Computed values

crystal & symmetry & case & method & remark & substitutional energy [eV] \\
\hline
Al2As5Ga4Sb & Pm, no. 6 & bismuth substitutional on antimony (Bi_{Sb}), sublattice concentration 1/4 & PBEsol & - & 0.63 \\
MoS2Te2Ti & P3m1, no. 156 & indium substitutional on titanium (In_{Ti}), sublattice concentration 1/4 & PET-OMAD-S (machine-learned potential) & doubtful: it includes the strain energy of another functional's geometry & 2.72 \\
ordered SnS1.25Se0.5Te0.25 & Cm, no. 8 & phosphorus substitutional on selenium (P_{Se}), sublattice concentration 1/4 & LDA & - & 1.55 \\
In2STe2 & Cm, no. 8 & tin substitutional on indium (Sn_{In}) (next to 1 S and 3 Te), sublattice concentration 1/12 & PBE & - & 0.87 \\
rhombohedral graphite (carbon) & - & nitrogen at a substitutional site (N_{C}), sublattice concentration 1/32 & MACE-MPA-0 (machine-learned potential) & doubtful: it includes the strain energy of another functional's geometry & 0.79 \\
BCoNi & Ima2, no. 46 & iron substitutional on nickel (Fe_{Ni}), sublattice concentration 1/8 & SevenNet-0 (machine-learned potential) & - & -0.11 \\
MgSb2O6 (magnesium antimonate) & P42/mnm, no. 136 & chlorine substitutional on oxygen (Cl_{O}) (site 1 of 2), sublattice concentration 1/24 & r2SCAN & - & 4.49 \\
BiTaN2S & P-6m2 & Cd substituting for Bi, 1 in 6 & SevenNet-l3i5 (machine-learned potential) & - & -0.38 \\
ordered Hf0.5Zr0.5N & Pmma, no. 51 & chlorine substitutional on nitrogen (Cl_{N}) (next to 4 Hf and 2 Zr), sublattice concentration 1/16 & PBE & doubtful: it includes the strain energy of another functional's geometry & 4.18 \\
Ge3Si3N8 & P-6 & In substituting for Ge, 1 in 6 & LDA & doubtful: it includes the strain energy of another functional's geometry & 3.12 \\
alpha-gallium oxide & - & silicon substitutional on gallium (Si_{Ga}), sublattice concentration 1/16 & PET-OMat-S (machine-learned potential) & - & -0.87 \\
CdTe3Zn2 & P3m1, no. 156 & gold substitutional on zinc (Au_{Zn}) (site 1 of 2), sublattice concentration 1/8 & PBE+D3(BJ) & doubtful: it includes the strain energy of another functional's geometry & 1.27 \\
NbS4Se2W2 & Cm, no. 8 & bromine substitutional on sulfur (Br_{S}) (site 3 of 4), sublattice concentration 1/12 & PET-MAD-S 1.6 (machine-learned potential) & doubtful: it includes the strain energy of another functional's geometry & 0.73 \\
3R-calcium disilicide & - & germanium substitutional on silicon (Ge_{Si}), (0001)-oriented, in-plane biaxial strain of -1.2%, 1 of 32 sites doped & PBEsol & - & -0.10 \\
C49 zirconium disilicide & - & zinc substitutional on silicon (Zn_{Si}) (next to 4 Si and 4 Zr), (001)-oriented, in-plane biaxial strain of +1.2%, 1 of 20 sites doped & PET-OMAD-S (machine-learned potential) & - & 0.62 \\
Al2GaN3 & P63mc, no. 186 & germanium substitutional on aluminum (Ge_{Al}) (site 2 of 2), sublattice concentration 1/16 & PBEsol+D3 & doubtful: it includes the strain energy of another functional's geometry & 4.58 \\
WSiC2 & P3m1 & N substituting for C (next to 3 Si and 1 W), 1 in 18 & MACE-MPA-0 (machine-learned potential) & - & -1.57 \\
WMoS2Se2 & P-6m2 & Ta substituting for W, 1 in 4 & LDA & doubtful: it includes the strain energy of another functional's geometry & -0.40 \\
SSeW & P-6m2, no. 187 & niobium substitutional on tungsten (Nb_{W}) (next to 6 S), sublattice concentration 1/8 & LDA & doubtful: it includes the strain energy of another functional's geometry & -0.99 \\
CNNbTi & R3m, no. 160 & manganese substitutional on titanium (Mn_{Ti}), sublattice concentration 1/7 & PBEsol & - & 3.37 \\
Ag5CuSn2 & Pm, no. 6 & lithium substitutional on silver (Li_{Ag}) (site 1 of 5), sublattice concentration 1/20 & PBEsol & - & -0.76 \\
CoGa5Ti & P4/mmm, no. 123 & tungsten substitutional on titanium (W_{Ti}), sublattice concentration 1/4 & SevenNet-l3i5 (machine-learned potential) & - & 2.30 \\
NbMoTi2Si4 & Pmm2 & Mn substituting for Ti (next to 4 Mo and 6 Si), 1 in 8 & PET-OMat-S (machine-learned potential) & - & 0.74 \\
ordered Ge0.25Si0.75O2 & P2/m, no. 10 & hafnium substitutional on germanium (Hf_{Ge}), sublattice concentration 1/4 & PET-OMAD-S (machine-learned potential) & - & -3.67 \\